Calculated properties

Q: What does rev-vdW-DF2 on r²SCAN+rVV10 geometries give for one Ar atom in Si4O5N2 in the amorphous state (at one cell's lowest site, centred 2.71 Å from the nearest atom of the undisturbed glass, closest contact Ar to O 2.85 Å) (remark: not checked against measurements; a learned potential made the glass)?
A: The incorporation energy E_inc (free-gas reference, negative means bound) is 0.07 eV.

Q: What does rev-vdW-DF2 give for an overlayer of CH on Si-terminated NiSi2(111) (1.15 nm² cell) (remark: the surface itself rearranges; may be far too high, as forms that rebuild the surface were set aside)?
A: The Φ at 7.8 adsorbates per nm² is 4.13 eV and the average Bader charge per adsorbate at a coverage of 7.8 nm⁻² is -1.56 e.

Q: What does DFT (r2SCAN) give for phosphorus on the nitrogen site (PN) in GaN (charge 0, C3v symmetry, local vibrational mode: the 2nd highest of 2, degenerate, in a phonon gap)?
A: The mode kinetic energy fraction on the defect P is 0.73, the higher of the kinetic energy distribution (KED) fractions for the 2 gallium atoms 2.20 Å from the defect's phosphorus is 0.12, the squared amplitude of the normalised mass-weighted eigenvector on a Ga atom 2.20 Å from the defect P, smaller of 2 such values is 0.11 and the vibration angle of the defect's P atom with respect to the c-axis is 87 degrees.

Q: What does r²SCAN+rVV10 give for a shorted capacitor of tetragonal (P4mm) BaTiO3 (001) between SrO-ended SrIrO3(001) electrodes (17 cation planes thick, ending in TiO2, cubic perovskite SrIrO3 strained to fit the film, abrupt single-domain model) (remark: not checked against measurements)?
A: The electric field in the film perpendicular to the interfaces (positive in the polarisation direction) is -1.9 MV/cm.

Task: estimate the HSE06 (relaxed in HSE06) + transition-state theory with r²SCAN prefactors result for V_O in a-In-Zn-O (In:Zn = 5:1) (174-atom sample no. 3) (remark: a learned potential made the glass; not checked against measurements; corrected for the glass's own relaxation).
Answer: activation energy for defect diffusion (charge +2, 100–400 °C) 1.39 eV and base-10 logarithm of the diffusivity prefactor D0 in cm²/s in the +2 charge state, 100–400 °C -0.4

Q: What does ωB97M-V//r²SCAN+rVV10 with a CCSD(T) cluster correction give for the reaction N-H* + AlMe2Cl → N-AlMeCl* + CH4 (first ligand exchange) on β-Si3N4(0001) terminated with 6.0 NH2 and 6.0 NH groups per nm² (1.50 nm² cell) (remark: r2SCAN+rVV10 missed its lab check on barriers)?
A: The barrier height referenced to the adsorbed state is 1.57 eV, the transition-state energy relative to the separated reactants is -0.21 eV and the reverse reaction barrier relative to the adsorbed product state is 1.38 eV.

Task: estimate the DFT (r2SCAN) result for a free-standing 1.06 nm thick (100) film of TiN (Fm-3m) (5 atomic layers) (remark: not checked against measurements).
Answer: formation energy per atom relative to the parent bulk crystal at 0 K 0.166 eV per atom and energy relative to bulk, normalised to the nominal surface area (T = 0 K) 1.48 J/m^2

Task: estimate the DFT (r2SCAN) result for an O atom (bonded to 2 Ga and 1 Zn; 3.35 Å from the defect) at interstitial H (charge -1; as H on metal; nearest metals Zn at 1.7 Å, Zn at 1.7 Å, Zn at 2.6 Å, Ga at 2.6 Å and Zn at 3.4 Å) in amorphous ternary oxide containing gallium and zinc in a mole ratio of 1 to 2 (remark: not checked against measurements; a learned potential made the glass; usually not the lowest form at this charge; without the cell's charged background, about 0.2 eV higher per unit of positive charge; with the core hole its sign may differ).
Answer: initial-state contribution to the O 1s binding energy shift from the average over O atoms in the defect-free film 0.31 eV and initial-state O 1s core-level binding energy shift relative to the same atom in the defect-free structure -0.07 eV

Q: What does r²SCAN+rVV10//rev-vdW-DF2 give for SiN on Ir(111) (remark: the same calculation in rev-vdW-DF2 missed its lab check)?
A: The E_f [NH3(g)/SiH4(g)/H2(g) reference] is -0.39 eV.

Q: What does optB88-vdW//r²SCAN+rVV10 give for the reaction N-H* + Si2H6 → N-SiH2(SiH3)* + H2 on amorphous Si2N2O surface terminated with 1.7 NH2, 3.4 OH and 3.4 NH groups per nm² (1.18 nm² cell) (remark: not checked against measurements; its edge-sharing tetrahedra may be unusually reactive; one patch of a glass that a learned potential made; the slab has a lower form)?
A: The ΔE_rxn (separated reactants → adsorbed products) is -0.51 eV and the net reaction energy with reactants and products at infinite separation is -0.54 eV.

Task: estimate the PBE0-D3(BJ)//ωB97X-D3(BJ) result for gaseous PdO(OH)⁺ (triplet, cation of: hydroxooxopalladium) (remark: the singlet is spin-contaminated, so the true gap may differ much).
Answer: S–T gap E_singlet − E_triplet (without ZPVE) 0.19 eV

Task: estimate the DFT (r2SCAN) result for an O atom (bonded to 3 Ga; 2.52 Å from the defect) at an O vacancy (charge 0; the missing O was bonded to 1 Ga and 2 Zn; nearest metals Ga at 1.5 Å, Zn at 1.5 Å, Zn at 2.2 Å, Ga at 3.2 Å and Ga at 3.6 Å) in InGaZnO4 in the amorphous state (remark: not checked against measurements; a learned potential made the glass; with the core hole its sign may differ).
Answer: initial-state contribution to the O 1s binding energy shift from the average over O atoms in the defect-free film 0.13 eV and initial-state O 1s core-level binding energy shift relative to the same atom in the defect-free structure -0.17 eV

Q: What does DFT (r2SCAN) give for an O atom (bonded to 4 In; 3.44 Å from the defect) at interstitial H (charge +1; as a hydroxyl; nearest metals In at 2.6 Å, In at 2.6 Å, Ga at 2.7 Å, In at 3.1 Å and Zn at 3.2 Å) in a-In–Ga–Zn–O with cation ratio In:Ga:Zn = 10:1:1 (remark: not checked against measurements; a learned potential made the glass; without the cell's charged background, about 0.2 eV higher per unit of positive charge; with the core hole its sign may differ)?
A: The initial-state contribution to the O 1s binding energy shift from the average over O atoms in the defect-free film is 0.01 eV and the initial-state O 1s core-level binding energy shift relative to the same atom in the defect-free structure is 0.03 eV.

Q: What does DFT (r2SCAN) give for an In atom (with a share of the trapped electrons; neighbours O at 2.11, 2.22, 2.22, 2.37 and 2.39 Å; nearest metal Ga at 2.77 Å; 1.86 Å from the defect) at an O vacancy holding one H (charge -1; as H on metal; the missing O was bonded to 1 In and 2 Ga; nearest metals Ga at 1.4 Å, In at 1.9 Å, Ga at 2.1 Å, In at 3.4 Å and Ga at 3.5 Å) in a-In–Ga–Zn–O with cation ratio In:Ga:Zn = 1:4:1 (remark: a learned potential made the glass; metals trap two of the electrons, and in HSE06 such forms are almost never as stable as charge +1)?
A: The defect-induced increase in the s-electron population of the atom's sphere is 0.12.

Q: What does optB88-vdW//r²SCAN+rVV10 give for HfI4 adsorbed on a full inhibitor layer of butanethiol (bound by BuSH + OH* → C4H9S* + H2O; 3.3 per nm²) on a-HfO2 with a surface OH coverage of 6.7 per nm² (1.19 nm² cell) (remark: not checked against measurements; includes a rearrangement of the surface; one patch of a glass that a learned potential made)?
A: The adsorption energy for molecular (undissociated) adsorption, negative if favorable is -1.25 eV.

Task: estimate the r²SCAN+rVV10 result for the reaction SiH2Cl2(g) → SiHCl2* + H* (dissociative adsorption) at the two atoms of one dimer (bare Ge and bare Ge) on clean Ge(001)-2×1 at an in-plane strain of −1.5% (2.48 nm² cell).
Answer: length of the newly formed Si-Ge bond in the product 2.35 Å and length of the newly formed H-Ge bond in the product 1.54 Å

Q: What does DFT (r2SCAN) give for an In atom (bonded to 5 O and 1 H; to 6 O without the defect; 2.04 Å from the defect) at an O vacancy holding two H (charge 0; as two H on metals; the missing O was bonded to 2 In, 1 Ga and 1 Zn; nearest metals In at 2.1 Å, In at 2.1 Å, Ga at 2.3 Å, Zn at 2.8 Å and Ga at 3.3 Å) in a-In–Ga–Zn–O with cation ratio In:Ga:Zn = 3:1:2 (remark: such values missed their lab check, which had only other elements; a learned potential made the glass; includes a lasting rearrangement of the glass; the sign means little, as η is near 1)?
A: The ¹¹⁵In quadrupole coupling C_Q (eQV_zz/h) is 160 MHz and the electric-field-gradient (EFG) asymmetry η is 0.92.

Task: estimate the transition-state theory on ωB97M-V//r²SCAN+rVV10 result for the reaction [C6H6N]* + Mo(CO)6 → [C6H6N]Mo(CO)5* + CO at a full inhibitor layer of aniline (bound by aniline + OH* → C6H6N* + H2O; 4.5 per nm²) on amorphous Al2O3 with 7.2 OH per nm² (1.11 nm² cell, gas at 10 Pa) (remark: not checked against measurements; from a constrained structure, not a true saddle; one patch of a glass that a learned potential made; the slab has a lower form; with estimated vibrations).
Answer: Arrhenius parameter Ea for the rate constant from the adsorbed state at 250 °C 6.23 eV, log10[k(250 °C)/s⁻¹] for the adsorbed precursor state reacting -47.7 and log10 of the reactive sticking coefficient at 250 °C -61.3

Task: estimate the a mean-field microkinetic model on rev-vdW-DF2 (worse than guessing on published processes) result for thermal ALD of TiSi2 on Si-terminated C54-TiSi2(111) from TiCpCl3, then SiH4 (doses: 10 Pa for 2 s then 100 Pa for 10 s, with 5 s purges) (remark: this model missed its lab check; the model has no sink for the precursor's carbon, so any that stays limits growth; saturation is unsure, as dense layers rebuild the surface; no growth of TiSi2, with solid SiC favoured; that may be false, as this functional puts deposition too far uphill; not yet steady).
Answer: net Si atom uptake per ALD cycle at 400 °C 0.011 atoms/nm² and net Ti atom uptake per ALD cycle at 400 °C 0.0055 atoms/nm²

Task: estimate the DFT (r2SCAN) result for layered hexagonal (held flat) AlN with Ca on 8.33% of the cation sites and Zr on 8.33% of the cation sites (stress-free, one quasi-random Al40Ca4Zr4N48 cell) (remark: not checked against measurements).
Answer: lattice constant a 3.385 Å and c-axis length 4.311 Å

Q: What does PBEsol on r²SCAN geometries give for Ru_Ta in a-TaB2 (mean over sites) (remark: not checked against measurements; a learned potential made the glass)?
A: The ΔE_sub, reference: bulk Ru, bulk Ta is 1.37 eV.

Q: What does HSE06 on r²SCAN geometries give for an In atom (neighbours O at 2.07, 2.10, 2.10, 2.24 and 2.33 Å; nearest metal Zn at 3.06 Å; 4.61 Å from the defect) at an O vacancy (charge +1; the missing O was bonded to 2 Ga and 1 Zn; nearest metals Ga at 1.6 Å, Zn at 1.8 Å, Ga at 2.0 Å, Ga at 3.3 Å and Ga at 3.4 Å) in a-In–Ga–Zn–O with cation ratio In:Ga:Zn = 1:1:4 (remark: not checked against measurements; a learned potential made the glass; it may ionize in a larger cell; this method's Ga and In couplings were 30 to 70% too small in two measured radicals; the isotropic part lacks core polarization; this form is never the stable one in HSE06)?
A: The ¹¹⁵In isotropic hyperfine coupling constant is 325 MHz, the smallest-magnitude principal value of the ¹¹⁵In hyperfine tensor is 320 MHz, the middle eigenvalue of the In-115 hyperfine matrix (ordered by magnitude) is 320 MHz and the ¹¹⁵In hyperfine interaction along the principal axis of strongest coupling is 336 MHz.

Task: estimate the LAK on r²SCAN geometries result for an O atom (bonded to 2 Ga and 1 Zn; 2.70 Å from the defect) at an O vacancy (charge +2; the missing O was bonded to 1 In and 2 Ga; nearest metals In at 1.8 Å, Ga at 2.1 Å, Ga at 2.9 Å, Zn at 3.2 Å and Ga at 3.3 Å) in a-In–Ga–Zn–O with cation ratio In:Ga:Zn = 1:2:1 (remark: such values missed their lab check; a learned potential made the glass).
Answer: ¹⁷O quadrupole coupling constant (C_Q) 5.02 MHz

Q: What does HSE06 (partly with r²SCAN force constants) + T-matrix and Boltzmann transport give for Ca on Zn's site in wurtzite ZnO (P63mc) (neutral, 1e20 defects/cm³, averaged over directions) (remark: the same calculation in r2SCAN missed its lab check)?
A: The κ_lat at 300 K with boundary scattering (L = 20 nm) is 10.2 W/mK, the κ_lat at 300 K with boundary scattering (L = 100 nm) is 19.4 W/mK and the κ_lat at 300 K with boundary scattering (L = 1000 nm) is 31.8 W/mK.

Task: estimate the DFT (r2SCAN) result for the Cl_O defect in a-In-Ga-Zn-O with a cation ratio of In:Ga:Zn = 1:3:2 (charge +1, as a chloride ion, with Cl bonded to Zn at 2.39 Å, Ga at 2.40 Å, Zn at 2.42 Å, Zn at 2.67 Å) (remark: a learned potential made the glass).
Answer: harmonic wavenumber of the highest localised defect vibration (host immobilised) 284 cm^-1 and Bader charge on that Cl atom -0.64 e

Task: estimate the r²SCAN with HSE06 band edges + a polaron self-interaction correction result for Ag on Zn's site in zinc-blende ZnSe (F-43m) (remark: less sure for a partly filled d or f shell; may be too deep; the host's gap may be too narrow; this method missed its lab check).
Answer: (-1/0) thermodynamic transition level above the valence band edge 0.75 eV and (-1/0) thermodynamic transition level below the conduction band edge 1.67 eV
In experiments on ZnSe (F-43m), the defect level above the valence band is 430 meV, or 0.43 eV (for Ag, acceptor).

Task: estimate the DFT-LDA result for wurtzite-type ZnO with magnesium substituted on 58.3% of the cation sites (stress-free, one quasi-random Mg28Zn20O48 cell) (remark: not checked against measurements).
Answer: c-axis longitudinal acoustic velocity with piezoelectric stiffening 7.18 km s⁻¹

Task: estimate the HSE06 (relaxed in HSE06) result for N-doped amorphous In-Zn-O (one N_O, In:Zn = 1:3) (at an O site originally bonded to Zn at 1.98 Å, Zn at 2.03 Å, Zn at 2.04 Å, In at 2.06 Å) (remark: a learned potential made the glass; not checked against measurements, and a related check on crystals missed; one site in one model).
Answer: energy change on filling the oxygen vacancy from ½N2 (charge 0 before and -1 after, Fermi level at the conduction band edge, negative if favourable) 1.14 eV and energy change on filling the oxygen vacancy from ½N2 (charge +2 before and -1 after, Fermi level at the conduction band edge, negative if favourable) 1.73 eV

Task: estimate the HSE06+rVV10 on r²SCAN+rVV10 geometries result for one Al atom on free-standing pristine monolayer 1H-WSe2, at 2% biaxial tension (remark: not checked against measurements; the saddle is unconfirmed).
Answer: energy barrier for passing through the monolayer from the landing site 1.75 eV

Task: estimate the HSE06 on r²SCAN geometries result for a Zn atom (bonded to 4 O; 3.37 Å from the defect) at an O vacancy holding two H (charge +2; as one H on metal and a hydroxyl; the missing O was bonded to 2 In, 1 Ga and 1 Zn; nearest metals In at 1.6 Å, Ga at 2.4 Å, In at 2.5 Å, Zn at 2.8 Å and In at 3.7 Å) in a-In–Ga–Zn–O with cation ratio In:Ga:Zn = 4:1:1 (remark: such values missed their lab check; a learned potential made the glass; the sign means little, as η is near 1).
Answer: C_Q(⁶⁷Zn) -25.2 MHz

Q: What does r²SCAN+rVV10 give for cluster of 4 Bi atoms on Ti(0001) (lowest form found, unreacted with the surface) (remark: this method missed its lab check; the slab's magnetism may be an artefact)?
A: The average adatom–adatom binding energy per atom of the cluster, isolated-adatom reference (positive = attractive) is 0.02 eV and the mean adsorption energy per atom relative to free atoms (positive = exothermic) is 4.11 eV.

Task: estimate the DFT (r2SCAN) result for a two-dimensional GeS monolayer with the SnS-type lattice (at +1% biaxial strain, in a form with the polar displacement turned along the zigzag axis, on the polar form's lattice) (remark: not checked against measurements).
Answer: E − E_polar 1000.30 meV per 4-atom cell